Computed values

DFT-LDA predicts that the (110) surface of Y4HfN5 [I4/m] (5.3 Å film) has a density of states within about 0.2 eV of the Fermi level of 0.448 states/eV per atom.

vdW-DF3-opt1 predicts that a La4YIn5(101) slab [P4/mmm] (slab thickness = 11.2 Å) has a density of states within about 0.2 eV of the Fermi level of 1.116 states/eV per atom.

HSE06 hybrid DFT predicts that a Sc5S2(110) slab [C2/c] (slab thickness = 11.0 Å) has a density of states within about 0.2 eV of the Fermi level of 0.640 states/eV per atom.

DFT (PBEsol) gives a EuIn2Ir4Ge4(001) slab [I-42m] (slab thickness = 8.7 Å) a density of states within about 0.2 eV of the Fermi level of 0.992 states/eV per atom, a spin polarisation near the Fermi level of 47.50 % and a largest spin moment on one atom of 6.745 μB.